Simulation summary

AgClIr2P2 (space group P4/nmm) by r²SCAN => average volume per atom 19.9 Å3/atom
Ir15Os3W14 (space group Pm) by r²SCAN => average volume per atom 14.8 Å3/atom
Hf3MnSe7 (space group P-3) by r²SCAN+rVV10 => average volume per atom 24.1 Å3/atom
Be3MgS4 (space group P3m1) by HSE06 => average volume per atom 15.6 Å3/atom